Calculated properties

compound  symmetry  case  functional  remark  result
the gas-phase reaction Bi(NH2)3 → Bi(NH2)2 + NH2  -  -  r²SCAN-D4//PBE0-D3(BJ)  not checked against measurements  bond dissociation enthalpy, ΔH_298 231.9 kJ/mol
low-density a-InGaZnO4 model with ρ = 4.75 g·cm⁻³  -  O atom (bonded to 2 In and 1 Zn; 3.50 Å from the defect) at an O vacancy (charge +2; the missing O was bonded to 1 In, 1 Ga and 1 Zn; nearest metals Zn at 1.7 Å, In at 2.3 Å, Ga at 2.3 Å, Ga at 3.3 Å and Zn at 3.5 Å)  HSE06 on r²SCAN geometries  such values missed their lab check; a learned potential made the glass  C_Q(¹⁷O) -5.77 MHz
Rh5Ga2As  Pbam  r2SCAN-relaxed structure, c < a < b  HSE06  -  Sharvin conductance per unit area through the (111) plane 0.425 ×10¹⁵ S/m²
clean (001) surface of C54-phase TiSi2 compared with an amorphous HfO2 surface bearing 6.7 OH/nm²  -  initial uptake of MoO2Cl2 after the inhibitor 3-hexyne (100 Pa; a layer with a one-molecule gap in each cell wherever it stays), 10 Pa precursor partial pressure  transition-state theory on rev-vdW-DF2//r²SCAN+rVV10 (no better than guessing on published processes)  this method missed its lab check on sticking probabilities; first steps on ideal surfaces, not a film's selectivity; one patch of a glass that a learned potential made; the slab has a lower form; this approach missed its lab check on selectivity; uptake on TiSi2(001) may be too high  log₁₀ of the uptake-rate ratio of TiSi2(001) to HfO2 at 250 °C 0.0; log₁₀ of the uptake-rate ratio of TiSi2(001) to HfO2 at 400 °C 0.1; log₁₀ of the uptake-rate ratio of TiSi2(001) to HfO2 at 550 °C 0.4
C6* chain scission to CCCC* and C2* over Si-terminated NbSi2(10-12)  -  chain-C6: a chain of bare carbon atoms  RPBE//rev-vdW-DF2  -  activation barrier relative to the adsorbed reactant 0.88 eV
a-In–Ga–Zn–O with cation ratio In:Ga:Zn = 10:1:1  -  O atom (bonded to 3 In and 1 Zn; 3.58 Å from the defect) at an O vacancy holding one H (charge -1; as H on metal; the missing O was bonded to 2 In and 1 Ga; nearest metals Ga at 2.0 Å, In at 2.7 Å, In at 3.0 Å, In at 3.1 Å and In at 3.4 Å)  LAK on r²SCAN geometries  such values missed their lab check; a learned potential made the glass; it may ionize in a larger cell; metals trap two of the electrons, and in HSE06 such forms are almost never as stable as charge +1; includes a lasting rearrangement of the glass  C_Q(¹⁷O) 3.24 MHz
NiSi  Pnma  structure type MnP, lattice parameters b < a < c, [011] tensile test under uniaxial stress conditions  r2SCAN  the structure may change to another form before the highest stress; past the peak, where the crystal may have given way  E_strain at tensile strain ε = 19.7% 138.6 meV/atom
the aqueous half-reaction [MoO2Cl(OH)2]²⁻ + H2O + H⁺ + e⁻ ⇌ [MoCl(OH)5]²⁻  -  -  LC-ωPBE-D3(BJ)/SMD//B3LYP-D4 with no outer waters  the same calculation in ωB97M-V/SMD missed its lab check; the method's mean absolute error on like measurements is 0.44 V  E⁰ vs. standard hydrogen electrode -0.13 V
the reaction Ta(N(CH3)2)3* → Ta(N(CH3)2)2* + N(CH3)2* on N-terminated ε-TaN(10-11)  -  -  RPBE//rev-vdW-DF2  -  activation barrier relative to the adsorbed reactant 0.50 eV
O vacancy near the SiO2/4H-SiC(11-20) interface  -  a-SiO2 side, 1.7 Å from interface 2, site with 2 Si nearest neighbors  r2SCAN  one site in one model; the defect moves or rebonds away from this site; the same calculation in HSE06 missed its lab check  defect level (+2/0) above E_V of 4H-SiC 0.67 eV
dried a-SiO2 with strained, exposed Si atoms and 1.4 free OH groups per nm²  -  Zr atom (in C9H17N2Zr; bonded to 2 N and 5 C, and to O of the surface) of reacted ZrCp(NMe2)3 (split into C9H17N2Zr (on O) and C2H6N (on Si)), θ = 0.69 nm⁻²  r²SCAN+rVV10  one small patch, and a learned potential made the glass; the surface is metastable, as it has a lower form; other products may be lower  Zr-N bond distance 2.05 Å; shortest Zr–C bond length 2.50 Å; longest Zr–C bond length 2.58 Å; adsorbate–substrate bond distance d(Zr–O) 2.04 Å; vertical distance above the highest heavy atom of the adsorbate-free surface 1.3 Å
the gas-phase dissociative electron attachment e⁻ + iPrOH → (CH3)2COH + H⁻  -  parent molecule: isopropanol  B2GP-PLYP-D3(BJ)//ωB97X-D3(BJ)  not checked against measurements  thermochemical threshold E_th(0 K) 3.36 eV